Relaxed structures from a DFT study of Si on As's site at the Al core of the 90° Shockley partial in AlAs (F-43m)

They can include metastable forms and reference structures, such as a clean host or a free molecule. Learned potentials proposed many of the starting structures, and made any amorphous part.

The defect in the dipole's cell (Al288As287Si, charge -1), relaxed in r2SCAN:
576
Lattice="19.6482 -19.728 0.0167 22.0094 19.728 -0.0284 0 0 16.0645" pbc="T T T"
Al 22.732 -16.023 0.012
As 15.68 -13.555 0.01
As 22.631 -13.56 0.007
Al 18.008 -12.731 0.01
As 10.994 -10.268 0.026
As 17.978 -10.268 0.007
Al 20.301 -9.448 0.005
As 20.342 -6.985 0.005
As 27.229 -7.004 0.002
Al 22.66 -6.16 0.002
Al 29.537 -6.221 0.022
Al 8.623 -6.115 0.009
As 29.604 -3.751 0.018
As 36.275 -3.799 -0.007
As 8.51 -3.665 0.025
As 22.796 -3.695 0
Al 3.816 -2.866 0.001
Al 18.214 -2.869 0.003
As 18.589 -0.426 -0.005
Al 1.099 0.416 0.014
Al 7.923 0.398 0.029
As 35.473 2.832 0.01
As 21.2 2.877 -0.005
Al 23.527 3.718 -0.006
Al 37.8 3.711 -0.015
Al 16.686 3.753 -0.002
As 30.654 6.12 0.039
As 16.755 6.197 0.007
As 23.639 6.176 -0.001
Al 19.05 7.001 0.001
Al 25.968 6.996 0.005
Al 32.993 6.977 0.007
As 12.154 9.417 -0.011
As 19.068 9.453 0.007
As 26.003 9.458 0
Al 14.456 10.211 0.028
Al 21.368 10.284 -0.003
Al 28.332 10.293 0.009
As 21.324 12.744 -0.007
As 28.304 12.753 -0.01
Al 16.719 13.479 -0.002
Al 23.634 13.571 -0.013
As 23.508 16.029 -0.022
Al 18.883 16.828 -0.023
As 3.429 -0.416 0.071
Al 30.637 3.641 0.1
As 14.429 12.659 0.074
Al 31.92 -3.022 0.23
Al 13.976 0.609 0.247
As 32.475 -0.613 0.743
Al 11.647 0.595 1.353
As 34.776 -0.618 1.751
As 12.261 -3.574 1.855
As 28.853 -0.474 1.943
Al 24.376 0.431 1.935
As 10.969 2.927 1.917
As 16.975 -16.843 2.013
Al 19.292 -16.014 2.017
As 19.173 -13.556 2.015
As 26.063 -13.526 1.99
Al 14.481 -12.756 2.02
Al 21.486 -12.735 2.014
As 14.478 -10.276 2.014
As 21.451 -10.275 2.011
As 28.336 -10.281 1.996
Al 30.651 -9.531 2.009
Al 9.834 -9.391 2.035
Al 16.814 -9.444 2.018
Al 23.758 -9.449 2.01
As 30.642 -7.094 2.016
As 16.86 -6.976 2.021
As 23.79 -6.991 2.008
As 9.845 -6.904 2.023
Al 19.196 -6.158 2.015
Al 26.099 -6.187 2.006
Al 12.195 -6.056 1.952
As 5.031 -3.665 2.025
As 19.338 -3.695 2.02
As 26.199 -3.723 2.001
Al 35.148 -3.051 2.018
Al 21.674 -2.859 2.005
Al 28.504 -2.934 2.017
Al 14.701 -2.82 1.985
As 22.029 -0.408 1.987
Al 17.546 0.406 2.032
Al 39.318 0.433 1.969
As 4.225 2.869 1.998
As 17.77 2.869 2.006
As 24.699 2.881 1.992
Al 34.2 3.59 2.022
Al 20.07 3.705 2.008
Al 27.063 3.688 2.003
Al 6.491 3.752 1.962
Al 13.233 3.787 1.969
As 34.151 6.083 2.005
As 13.295 6.226 2.005
As 20.181 6.165 2.009
As 27.145 6.156 2.009
Al 8.714 7.004 1.956
Al 15.602 6.982 2.014
Al 22.489 7.003 2.008
Al 29.49 6.973 2.05
As 15.612 9.428 2.032
As 22.524 9.464 2.007
As 29.518 9.455 2.02
Al 17.907 10.25 2.015
Al 24.843 10.296 2.007
As 17.866 12.705 2.017
As 24.813 12.759 2
Al 20.157 13.547 2.002
Al 27.139 13.601 2
As 20.033 16.006 1.988
Al 22.323 16.849 1.983
As 21.982 19.304 1.985
Al 32.932 -6.313 2.123
Al 7.368 -2.797 2.057
As 15.273 -0.423 2.064
Al 4.644 0.419 2.051
As 7.023 -0.344 2.177
As 31.766 2.784 2.155
As 32.889 -3.875 2.266
Al 31.082 0.414 2.478
As 11.793 -0.389 3.675
Al 11.205 -2.765 3.927
As 38.11 -0.425 3.918
Al 27.706 0.42 3.899
Al 35.736 0.417 3.888
Al 9.866 3.775 3.947
As 20.441 -16.851 4.023
Al 22.746 -16.026 4.026
As 15.678 -13.565 4.023
As 22.628 -13.568 4.021
Al 18.007 -12.738 4.022
Al 24.928 -12.744 4.014
As 10.995 -10.273 4.036
As 17.982 -10.276 4.02
As 24.884 -10.291 4.016
Al 20.303 -9.454 4.019
Al 27.188 -9.499 4.008
Al 13.319 -9.396 4.015
As 27.185 -7.057 4.015
As 20.346 -6.993 4.018
As 13.341 -6.908 3.994
Al 29.5 -6.344 4.024
Al 22.661 -6.162 4.015
Al 15.699 -6.121 4.027
Al 8.692 -6.002 4.034
As 29.492 -3.922 4.008
As 36.279 -3.776 4.048
As 15.806 -3.654 4.037
As 22.792 -3.702 4.01
As 8.717 -3.488 4.039
Al 3.796 -2.874 4.024
Al 18.187 -2.852 4.023
Al 25.108 -2.878 4.005
As 3.441 -0.42 4.016
As 25.407 -0.421 3.977
Al 1.123 0.421 3.997
Al 14.089 0.386 4.038
Al 20.922 0.423 4.027
As 28.216 2.843 4.033
As 14.325 2.861 3.964
As 21.214 2.877 4.012
As 35.452 2.858 4.009
As 7.563 3.011 3.997
Al 16.621 3.683 4.006
Al 23.54 3.715 4.004
Al 37.796 3.703 3.987
As 16.723 6.144 4.02
As 9.856 6.225 3.959
As 23.653 6.178 4.011
Al 12.154 7.008 4.007
Al 19.024 6.97 4.016
Al 25.981 7.009 4.014
Al 32.994 6.967 4.019
As 12.148 9.448 4.017
As 19.055 9.428 4.019
As 26.026 9.48 4.012
Al 14.462 10.201 4.047
Al 21.356 10.27 4.015
Al 28.36 10.33 4.022
As 21.316 12.73 4.009
As 28.363 12.815 4.008
Al 16.72 13.494 4.033
Al 23.625 13.561 4.005
As 23.495 16.019 3.993
Al 18.877 16.849 3.985
As 18.583 -0.409 4.08
As 30.65 6.115 4.082
As 14.446 12.639 4.091
Al 30.624 3.634 4.15
Al 31.702 -3.047 4.269
Al 8.043 0.608 4.271
As 31.19 -0.626 4.803
Al 10.363 0.594 5.389
As 28.879 -0.619 5.78
As 34.804 -0.483 5.928
Al 39.299 0.421 5.936
As 10.978 2.932 5.936
As 16.956 -16.852 6.024
Al 19.28 -16.025 6.03
As 19.165 -13.564 6.032
As 26.061 -13.525 6.036
Al 14.515 -12.718 6.031
Al 21.48 -12.744 6.03
As 21.443 -10.283 6.029
As 28.337 -10.28 6.017
As 14.494 -10.25 6.019
Al 23.75 -9.46 6.022
Al 30.646 -9.51 6.044
Al 9.835 -9.395 6.043
Al 16.828 -9.436 6.027
As 16.872 -6.976 6.022
As 23.775 -7.004 6.025
As 9.844 -6.907 6.039
Al 19.205 -6.158 6.024
Al 26.084 -6.217 6.025
Al 12.192 -6.056 6.024
As 26.16 -3.763 6.023
As 5.007 -3.696 6.024
As 19.346 -3.7 6.019
As 12.25 -3.57 6.025
Al 28.467 -3.04 6.005
Al 21.681 -2.864 6.02
Al 35.123 -2.948 6.038
Al 7.33 -2.814 6.03
As 22.045 -0.416 6.026
Al 24.36 0.443 6.004
As 4.216 2.875 6.024
As 17.747 2.864 6.019
As 24.684 2.891 6.019
Al 13.265 3.719 5.981
Al 20.061 3.694 6.016
Al 27.035 3.711 6.019
Al 6.491 3.752 6.03
As 13.29 6.175 6.001
As 20.174 6.157 6.022
As 27.136 6.173 6.029
As 34.199 6.161 6.025
Al 8.716 7 5.979
Al 15.592 6.966 6.03
Al 22.486 6.992 6.019
As 22.52 9.454 6.021
As 29.513 9.47 6.037
Al 17.907 10.234 6.028
Al 24.839 10.283 6.021
As 17.875 12.686 6.028
As 24.803 12.743 6.013
Al 20.158 13.552 6.015
Al 27.127 13.578 6.015
As 20.033 16.015 5.996
Al 22.324 16.856 5.998
As 21.998 19.316 5.971
As 30.64 -7.069 6.053
Al 32.941 -6.305 6.111
Al 14.662 -2.796 6.064
As 6.748 -0.411 6.103
Al 4.476 0.409 6.064
Al 17.377 0.416 6.073
Al 34.276 3.7 6.051
Al 29.478 6.995 6.066
As 15.608 9.415 6.052
As 32.907 -3.863 6.197
As 14.994 -0.348 6.186
As 31.944 2.835 6.174
Al 32.593 0.456 6.489
As 10.219 -0.406 7.69
Al 10.833 -2.793 7.95
Al 27.944 0.423 7.916
Al 35.961 0.398 7.888
As 20.43 -16.853 8.04
Al 22.732 -16.023 8.043
As 15.68 -13.555 8.043
As 22.631 -13.56 8.038
Al 18.008 -12.731 8.043
Al 24.922 -12.704 8.032
As 17.978 -10.268 8.04
As 24.897 -10.252 8.032
Al 27.208 -9.461 8.026
Al 13.326 -9.42 8.032
Al 20.301 -9.448 8.038
As 20.342 -6.985 8.038
As 27.229 -7.004 8.034
As 13.369 -6.95 8.011
Al 22.66 -6.16 8.035
Al 15.717 -6.144 8.032
As 36.275 -3.799 8.025
As 8.511 -3.665 8.042
As 15.859 -3.688 8.027
As 22.796 -3.695 8.032
Al 3.814 -2.867 8.049
Al 18.214 -2.869 8.031
Al 25.117 -2.864 8.024
As 18.589 -0.425 8.024
As 25.564 -0.417 7.953
As 38.261 -0.435 7.975
Al 1.099 0.416 8.044
Al 20.904 0.425 8.013
As 35.473 2.832 8.042
As 7.627 2.879 8.009
As 21.201 2.877 8.027
As 28.246 2.863 8.005
As 14.405 3.012 8.015
Al 23.527 3.718 8.026
Al 37.8 3.711 8.018
Al 9.882 3.761 7.951
Al 16.687 3.754 8.031
As 9.853 6.207 7.982
As 16.756 6.198 8.039
As 23.639 6.176 8.032
Al 12.159 6.976 8.011
Al 19.051 7.001 8.033
Al 25.968 6.997 8.038
Al 32.993 6.978 8.035
As 12.154 9.418 8.022
As 19.068 9.454 8.039
As 26.003 9.458 8.034
Al 21.368 10.284 8.03
Al 28.332 10.293 8.048
As 21.323 12.743 8.024
As 28.303 12.754 8.032
Al 16.719 13.479 8.03
Al 23.633 13.571 8.023
As 23.505 16.029 8.005
Al 18.883 16.828 8.01
As 10.993 -10.267 8.054
Al 29.538 -6.221 8.055
Al 8.622 -6.115 8.058
As 29.604 -3.751 8.051
As 3.429 -0.416 8.101
Al 7.922 0.397 8.079
Al 30.637 3.641 8.132
As 30.654 6.121 8.072
Al 14.456 10.211 8.061
As 14.429 12.66 8.106
Al 31.92 -3.022 8.263
Al 13.974 0.61 8.287
As 32.475 -0.613 8.776
Al 11.652 0.595 9.408
As 34.777 -0.618 9.784
As 12.269 -3.565 9.898
As 16.975 -16.843 10.045
Al 19.292 -16.014 10.05
As 19.173 -13.556 10.048
As 26.064 -13.529 10.022
Al 21.486 -12.735 10.045
As 14.475 -10.274 10.047
As 21.451 -10.275 10.043
As 28.336 -10.281 10.029
Al 30.651 -9.531 10.042
Al 16.812 -9.443 10.049
Al 23.758 -9.449 10.043
As 30.642 -7.094 10.048
As 23.79 -6.991 10.041
Al 19.193 -6.157 10.047
Al 26.098 -6.187 10.039
Al 12.182 -6.047 9.984
As 26.198 -3.723 10.033
Al 21.672 -2.859 10.036
Al 28.503 -2.934 10.049
Al 14.695 -2.818 10.015
As 28.853 -0.473 9.975
As 22.028 -0.408 10.019
Al 24.376 0.431 9.967
Al 39.32 0.433 10.001
As 4.22 2.875 10.03
As 10.969 2.929 9.951
As 17.772 2.87 10.039
As 24.698 2.88 10.024
Al 6.49 3.747 9.998
Al 20.071 3.705 10.04
Al 27.063 3.687 10.035
Al 13.234 3.788 10.003
As 34.15 6.086 10.036
As 13.296 6.227 10.037
As 20.181 6.165 10.042
As 27.144 6.154 10.042
Al 8.713 7.003 9.99
Al 15.603 6.983 10.047
Al 22.488 7.003 10.041
As 22.523 9.464 10.04
Al 17.907 10.25 10.048
Al 24.841 10.297 10.042
As 17.867 12.705 10.049
As 24.812 12.758 10.033
Al 20.158 13.547 10.035
Al 27.139 13.606 10.049
As 20.036 16.007 10.019
Al 22.326 16.849 10.016
As 21.985 19.305 10.017
Al 14.479 -12.754 10.052
Al 9.834 -9.385 10.064
As 16.857 -6.974 10.054
As 9.842 -6.91 10.062
As 5.03 -3.661 10.051
As 19.335 -3.694 10.051
Al 35.149 -3.05 10.051
Al 7.389 -2.811 10.139
As 15.28 -0.422 10.095
Al 4.641 0.426 10.083
Al 17.549 0.407 10.063
Al 34.199 3.592 10.054
Al 29.489 6.974 10.083
As 15.612 9.429 10.064
As 29.518 9.454 10.056
Al 32.932 -6.313 10.156
As 6.999 -0.346 10.201
As 31.766 2.785 10.187
As 32.89 -3.875 10.299
Al 31.081 0.415 10.51
As 11.82 -0.397 11.712
Al 27.705 0.419 11.931
Al 35.738 0.418 11.92
Al 24.929 -12.746 12.046
As 24.884 -10.292 12.048
Al 27.188 -9.499 12.041
Al 13.314 -9.389 12.047
As 27.185 -7.057 12.047
As 20.344 -6.992 12.05
As 13.334 -6.903 12.026
Al 22.659 -6.162 12.047
As 29.492 -3.922 12.041
As 22.79 -3.701 12.043
Al 25.106 -2.878 12.038
Al 11.13 -2.769 11.959
As 3.441 -0.419 12.049
As 25.406 -0.421 12.009
As 38.112 -0.424 11.951
Al 1.127 0.421 12.03
As 14.331 2.866 11.996
As 21.213 2.876 12.044
As 35.452 2.86 12.041
As 7.563 3.001 12.029
Al 16.624 3.687 12.039
Al 23.539 3.713 12.036
Al 37.796 3.704 12.019
Al 9.862 3.771 11.982
As 9.856 6.222 11.992
As 23.651 6.176 12.043
Al 12.153 7.007 12.04
Al 19.026 6.972 12.048
Al 25.979 7.007 12.047
As 12.149 9.447 12.049
As 26.024 9.474 12.045
Al 21.356 10.271 12.047
As 21.316 12.731 12.042
As 28.372 12.808 12.04
Al 23.625 13.562 12.038
As 23.499 16.02 12.025
Al 18.88 16.849 12.018
As 20.439 -16.851 12.056
Al 22.743 -16.022 12.058
As 15.677 -13.563 12.055
As 22.627 -13.564 12.053
Al 18.006 -12.737 12.054
As 10.992 -10.272 12.068
As 17.98 -10.275 12.052
Al 20.302 -9.453 12.051
Al 29.5 -6.344 12.056
Al 15.691 -6.117 12.059
Al 8.693 -5.924 12.069
As 36.282 -3.775 12.081
As 15.804 -3.652 12.068
Si 8.73 -3.463 12.073
Al 3.805 -2.876 12.057
Al 18.183 -2.852 12.055
As 18.585 -0.409 12.112
Al 14.096 0.392 12.069
Al 20.922 0.422 12.059
As 28.216 2.842 12.065
As 16.725 6.147 12.053
As 30.65 6.114 12.115
Al 32.993 6.971 12.051
As 19.055 9.43 12.051
Al 14.462 10.201 12.08
Al 28.354 10.336 12.054
As 14.447 12.639 12.123
Al 16.721 13.495 12.065
Al 30.624 3.635 12.182
Al 31.702 -3.047 12.301
Al 8.028 0.584 12.298
As 31.19 -0.626 12.835
Al 10.36 0.581 13.395
As 28.878 -0.619 13.812
As 28.337 -10.281 14.05
As 12.262 -3.564 14.046
Al 28.467 -3.04 14.037
Al 7.36 -2.818 14.009
As 34.805 -0.482 13.959
Al 24.359 0.442 14.037
Al 39.301 0.421 13.969
As 10.977 2.923 13.966
Al 13.261 3.718 14.011
Al 20.061 3.694 14.048
As 13.29 6.174 14.033
Al 8.715 6.998 14.011
As 24.804 12.743 14.044
Al 20.159 13.552 14.047
Al 27.129 13.585 14.031
As 20.036 16.016 14.029
Al 22.329 16.856 14.03
As 22 19.316 14.005
As 16.956 -16.852 14.057
Al 19.28 -16.024 14.062
As 19.164 -13.564 14.065
As 26.062 -13.528 14.069
Al 14.514 -12.716 14.063
Al 21.48 -12.743 14.063
As 21.443 -10.283 14.061
As 14.492 -10.248 14.051
Al 23.75 -9.46 14.053
Al 30.647 -9.51 14.076
Al 9.836 -9.39 14.08
Al 16.825 -9.435 14.059
As 30.64 -7.069 14.085
As 16.869 -6.974 14.053
As 23.774 -7.004 14.057
As 9.842 -6.916 14.065
Al 32.941 -6.305 14.143
Al 19.202 -6.158 14.057
Al 26.084 -6.217 14.057
Al 12.18 -6.047 14.057
As 26.159 -3.763 14.054
As 5.013 -3.69 14.062
As 19.343 -3.7 14.052
Al 21.679 -2.864 14.053
Al 35.124 -2.948 14.07
Al 14.658 -2.799 14.1
As 6.732 -0.41 14.143
As 22.044 -0.417 14.06
Al 4.475 0.419 14.097
Al 17.379 0.416 14.106
As 4.211 2.881 14.056
As 17.748 2.865 14.052
As 24.683 2.89 14.052
Al 6.491 3.747 14.059
Al 27.034 3.71 14.051
Al 34.276 3.701 14.084
As 20.174 6.157 14.055
As 27.135 6.172 14.061
As 34.198 6.163 14.058
Al 15.591 6.966 14.062
Al 22.485 6.992 14.051
Al 29.477 6.995 14.098
As 15.608 9.415 14.085
As 22.52 9.453 14.053
As 29.514 9.468 14.067
Al 17.907 10.235 14.06
Al 24.838 10.284 14.05
As 17.876 12.687 14.061
As 32.907 -3.863 14.229
As 15.001 -0.35 14.217
As 31.944 2.836 14.206
Al 32.594 0.457 14.521
As 10.217 -0.408 15.707
Al 27.944 0.423 15.948
Al 35.961 0.398 15.92
As 13.37 -6.951 16.039
Al 10.831 -2.795 15.953
As 25.564 -0.417 15.986
As 38.261 -0.435 16.007
Al 20.903 0.425 16.047
As 7.627 2.879 16.044
As 28.246 2.863 16.038
As 14.403 3.011 16.046
Al 9.883 3.758 15.978
As 9.854 6.206 16.014
Al 12.159 6.975 16.042
As 20.43 -16.854 16.073
Al 24.923 -12.704 16.062
As 24.897 -10.252 16.064
Al 27.208 -9.461 16.057
Al 13.326 -9.42 16.066
Al 15.717 -6.145 16.065
As 15.861 -3.689 16.062
Al 25.117 -2.864 16.056
